First-principles data

| Formula | Space group | Case | Functional | Remark | Result |
|---|---|---|---|---|---|
| adsorbate-free rutile-type GeO2(110) | - | ordered monolayer of the carboxylic acid C19H38O2 (R-COOH → RCOO* + H*, R = octadecyl, H* on a surface anion) | rev-vdW-DF2 | not checked against measurements; sensitive to the slab's thickness; a small difference, which magnifies errors | reaction energy per additional molecule as coverage goes from 2.80 to 3.74 nm⁻² (negative if favourable) -3.4 eV; reaction energy per additional molecule as coverage goes from 3.74 to 4.20 nm⁻² (negative if favourable) -1.2 eV |
| diamond cubic Si | Fd-3m | Se on Si's site next to interstitial H, charge 0, spin 1/2, about C3v symmetry, nucleus: Si with 1 H at 1.53 Å and 3 Si at 2.33 Å, 4.59 Å from the atom with the most spin | PBEsol on HSE06 geometries | the cell is far too small for this state | local spin population from Voronoi analysis 0.007 electrons |